Simulation summary

intermetallic MgLaPd2Al (#129) was studied in DFT (PBEsol), where its elastic tensor component C33 equals 105.0 GPa, its elastic tensor component C44 equals 23.74 GPa, its Poisson's ratio (Hill) equals 0.401, its polycrystalline P-wave velocity equals 4.013 km/s, its transverse wave speed c_T in a polycrystalline solid equals 1.629 km/s and its Debye temperature from elastic constants equals 201.7 K.
Pt7Ag2 (P-31m) was studied in DFT (PBEsol), where its elastic tensor component C33 equals 365.5 GPa, its elastic tensor component C44 equals 52.23 GPa, its Poisson's ratio (Hill) equals 0.362, its polycrystalline P-wave velocity equals 4.246 km/s, its transverse wave speed c_T in a polycrystalline solid equals 1.973 km/s and its Debye temperature from elastic constants equals 266.7 K.
ZnGa2SiAs4 (#121) was studied in DFT (PBEsol), where its elastic tensor component C33 equals 111.0 GPa, its elastic tensor component C44 equals 56.33 GPa, its Poisson's ratio (Hill) equals 0.248, its polycrystalline P-wave velocity equals 5.095 km/s, its transverse wave speed c_T in a polycrystalline solid equals 2.947 km/s and its Debye temperature from elastic constants equals 347.5 K.
intermetallic BaMgPt2In (#119) was studied in HISS, where its elastic tensor component C33 equals 122.8 GPa, its elastic tensor component C44 equals 26.24 GPa and its Poisson's ratio (Hill) equals 0.359.
Within DFT (PBEsol), the zirconium niobium nitride ZrNbN (#129) is found to have an elastic tensor component C33 of 399.0 GPa, an elastic tensor component C44 of 96.57 GPa, a Poisson's ratio (Hill) of 0.295, a polycrystalline P-wave velocity of 6.722 km/s, a transverse wave speed c_T in a polycrystalline solid of 3.623 km/s and a Debye temperature from elastic constants of 498.1 K.
Within DFT (r2SCAN), the yttrium platinum aluminum silicide Y3PtAl3Si2 (#189) is found to have an elastic tensor component C33 of 209.8 GPa, an elastic tensor component C44 of 100.1 GPa, a Poisson's ratio (Hill) of 0.233, a polycrystalline P-wave velocity of 5.867 km/s, a transverse wave speed c_T in a polycrystalline solid of 3.461 km/s and a Debye temperature from elastic constants of 425.5 K.
Zr4CN3 (P-3m1) was studied in DFT (PBEsol), where its elastic tensor component C33 equals 538.0 GPa, its elastic tensor component C44 equals 126.2 GPa, its Poisson's ratio (Hill) equals 0.246, its polycrystalline P-wave velocity equals 7.969 km/s, its transverse wave speed c_T in a polycrystalline solid equals 4.626 km/s and its Debye temperature from elastic constants equals 667.0 K.
Within DFT (PBEsol), intermetallic Ta3Nb4Rh (#123) is found to have an elastic tensor component C33 of 287.5 GPa, an elastic tensor component C44 of 49.33 GPa, a Poisson's ratio (Hill) of 0.387, a polycrystalline P-wave velocity of 4.699 km/s, a transverse wave speed c_T in a polycrystalline solid of 2.016 km/s and a Debye temperature from elastic constants of 263.4 K.
intermetallic Rh2Pd3 (#166) was studied in DFT (PBEsol), where its elastic tensor component C33 equals 390.6 GPa, its elastic tensor component C44 equals 77.40 GPa, its Poisson's ratio (Hill) equals 0.332, its polycrystalline P-wave velocity equals 5.362 km/s, its transverse wave speed c_T in a polycrystalline solid equals 2.692 km/s and its Debye temperature from elastic constants equals 371.9 K.
Ru4Rh3 (P63/m) was studied in DFT (PBEsol), where its elastic tensor component C33 equals 651.8 GPa, its elastic tensor component C44 equals 131.0 GPa, its Poisson's ratio (Hill) equals 0.279, its polycrystalline P-wave velocity equals 6.601 km/s, its transverse wave speed c_T in a polycrystalline solid equals 3.656 km/s and its Debye temperature from elastic constants equals 510.5 K.
Within HISS, the hafnium palladium nickel silicide Hf2PdNiSi2 (#160) is found to have an elastic tensor component C33 of 303.2 GPa, an elastic tensor component C44 of 81.12 GPa, a Poisson's ratio (Hill) of 0.283, a polycrystalline P-wave velocity of 5.451 km/s, a transverse wave speed c_T in a polycrystalline solid of 2.998 km/s and a Debye temperature from elastic constants of 387.0 K.
Sc2PBi (#194) was studied in DFT (PBEsol), where its elastic tensor component C33 equals 127.9 GPa, its elastic tensor component C44 equals 62.13 GPa and its Poisson's ratio (Hill) equals 0.369.
intermetallic Ni3AuZn2 (#123) was studied in DFT (PBEsol), where its elastic tensor component C33 equals 189.2 GPa, its elastic tensor component C44 equals 115.8 GPa, its Poisson's ratio (Hill) equals 0.376, its polycrystalline P-wave velocity equals 4.643 km/s, its transverse wave speed c_T in a polycrystalline solid equals 2.071 km/s and its Debye temperature from elastic constants equals 302.2 K.
Ti2TaAlC2 (P-3m1) was studied in hybrid DFT (HSE06), where its elastic tensor component C33 equals 353.3 GPa, its elastic tensor component C44 equals 153.7 GPa and its Poisson's ratio (Hill) equals 0.188.
Within DFT (PBEsol), the copper hafnium phosphide CuHfP2 (#129) is found to have an elastic tensor component C33 of 230.8 GPa, an elastic tensor component C44 of 69.33 GPa, a Poisson's ratio (Hill) of 0.293, a polycrystalline P-wave velocity of 5.368 km/s, a transverse wave speed c_T in a polycrystalline solid of 2.903 km/s and a Debye temperature from elastic constants of 396.5 K.
Within DFT (PBEsol), intermetallic Ti2TaRu6Al3 (#164) is found to have an elastic tensor component C33 of 379.5 GPa, an elastic tensor component C44 of 102.9 GPa, a Poisson's ratio (Hill) of 0.307, a polycrystalline P-wave velocity of 6.279 km/s, a transverse wave speed c_T in a polycrystalline solid of 3.312 km/s and a Debye temperature from elastic constants of 458.4 K.
the thallium mercury indium bromide TlHgInBr6 (#149) was studied in DFT (r2SCAN), where its elastic tensor component C33 equals 15.19 GPa, its elastic tensor component C44 equals 6.79 GPa, its Poisson's ratio (Hill) equals 0.375, its polycrystalline P-wave velocity equals 2.125 km/s, its transverse wave speed c_T in a polycrystalline solid equals 0.951 km/s and its Debye temperature from elastic constants equals 97.30 K.
Within DFT (PBEsol), the hafnium aluminum phosphide Hf4AlP (#97) is found to have an elastic tensor component C33 of 272.0 GPa, an elastic tensor component C44 of 107.9 GPa, a Poisson's ratio (Hill) of 0.230, a polycrystalline P-wave velocity of 4.741 km/s, a transverse wave speed c_T in a polycrystalline solid of 2.807 km/s and a Debye temperature from elastic constants of 351.0 K.
the barium iron cobalt phosphide BaFeCoP2 (#119) was studied in DFT (PBEsol), where its elastic tensor component C33 equals 137.8 GPa, its elastic tensor component C44 equals 60.25 GPa, its Poisson's ratio (Hill) equals 0.228, its polycrystalline P-wave velocity equals 5.620 km/s, its transverse wave speed c_T in a polycrystalline solid equals 3.338 km/s and its Debye temperature from elastic constants equals 427.3 K.
Ti3Nb2C2N3 (#139) was studied in DFT (PBEsol), where its elastic tensor component C33 equals 646.3 GPa, its elastic tensor component C44 equals 152.8 GPa, its Poisson's ratio (Hill) equals 0.239, its polycrystalline P-wave velocity equals 9.229 km/s, its transverse wave speed c_T in a polycrystalline solid equals 5.402 km/s and its Debye temperature from elastic constants equals 826.4 K.
Within DFT (r2SCAN), the yttrium zirconium copper silicide YZrCu4Si4 (#123) is found to have an elastic tensor component C33 of 236.7 GPa, an elastic tensor component C44 of 95.53 GPa and a Poisson's ratio (Hill) of 0.256.
Within DFT (PBEsol), Cs2TcBr4I2 (#139) is found to have an elastic tensor component C33 of 15.90 GPa, an elastic tensor component C44 of 9.01 GPa, a Poisson's ratio (Hill) of 0.299, a polycrystalline P-wave velocity of 2.058 km/s, a transverse wave speed c_T in a polycrystalline solid of 1.102 km/s and a Debye temperature from elastic constants of 112.8 K.
Within DFT (PBEsol), the hafnium gallium tin nitride Hf4GaSnN2 (#187) is found to have an elastic tensor component C33 of 267.5 GPa, an elastic tensor component C44 of 113.0 GPa, a Poisson's ratio (Hill) of 0.259, a polycrystalline P-wave velocity of 4.887 km/s, a transverse wave speed c_T in a polycrystalline solid of 2.788 km/s and a Debye temperature from elastic constants of 368.5 K.
the vanadium cobalt nickel silicide V2CoNi2Si4 (#107) was studied in DFT (r2SCAN), where its elastic tensor component C33 equals 281.4 GPa, its elastic tensor component C44 equals 53.13 GPa, its Poisson's ratio (Hill) equals 0.359, its polycrystalline P-wave velocity equals 6.875 km/s, its transverse wave speed c_T in a polycrystalline solid equals 3.225 km/s and its Debye temperature from elastic constants equals 457.2 K.
Within DFT (PBEsol), SrMoF6 (R-3) is found to have an elastic tensor component C33 of 50.29 GPa, an elastic tensor component C44 of 41.41 GPa, a maximum atom-resolved spin moment of 1.234 μB and a Poisson's ratio (Hill) of 0.314.
Within DFT (PBEsol), CaLa4Zn5 (P4/mmm) is found to have an elastic tensor component C33 of 73.36 GPa, an elastic tensor component C44 of 35.28 GPa, a Poisson's ratio (Hill) of 0.265, a polycrystalline P-wave velocity of 3.667 km/s, a transverse wave speed c_T in a polycrystalline solid of 2.073 km/s and a Debye temperature from elastic constants of 235.0 K.
Within DFT (PBEsol), the barium iridium rhodium boride BaIrRhB2 (#119) is found to have an elastic tensor component C33 of 129.8 GPa, an elastic tensor component C44 of 30.67 GPa, a Poisson's ratio (Hill) of 0.254, a polycrystalline P-wave velocity of 4.580 km/s, a transverse wave speed c_T in a polycrystalline solid of 2.631 km/s and a Debye temperature from elastic constants of 337.6 K.
Within DFT (PBEsol), intermetallic VCr2Mn3 (#123) is found to have an elastic tensor component C33 of 466.5 GPa, an elastic tensor component C44 of 110.9 GPa, a Poisson's ratio (Hill) of 0.315, a polycrystalline P-wave velocity of 7.428 km/s, a transverse wave speed c_T in a polycrystalline solid of 3.858 km/s and a Debye temperature from elastic constants of 578.5 K.
Ba3As2S8 (P-3m1) was studied in DFT (PBEsol), where its elastic tensor component C33 equals 101.6 GPa, its elastic tensor component C44 equals 14.71 GPa, its maximum zone-centre vibrational frequency of the computational cell equals 451.2 cm-1, its median energy of optical excitations equals 5.557 eV, its Poisson's ratio (Hill) equals 0.297 and its polycrystalline P-wave velocity equals 3.861 km/s.
Within HSEsol, intermetallic WRuNi2 (#123) is found to have an elastic tensor component C33 of 440.8 GPa, an elastic tensor component C44 of 183.7 GPa, a Poisson's ratio (Hill) of 0.299, a polycrystalline P-wave velocity of 6.079 km/s, a transverse wave speed c_T in a polycrystalline solid of 3.257 km/s and a Debye temperature from elastic constants of 472.1 K.
intermetallic YRh2Zn2 (#127) was studied in DFT (PBEsol), where its elastic tensor component C33 equals 235.1 GPa, its elastic tensor component C44 equals 59.14 GPa, its Poisson's ratio (Hill) equals 0.322, its polycrystalline P-wave velocity equals 4.993 km/s, its transverse wave speed c_T in a polycrystalline solid equals 2.559 km/s and its Debye temperature from elastic constants equals 341.1 K.
YSc2Al6 (P6/mmm) was studied in DFT (PBEsol), where its elastic tensor component C33 equals 121.2 GPa, its elastic tensor component C44 equals 77.21 GPa, its Poisson's ratio (Hill) equals 0.183, its polycrystalline P-wave velocity equals 7.223 km/s, its transverse wave speed c_T in a polycrystalline solid equals 4.497 km/s and its Debye temperature from elastic constants equals 554.3 K.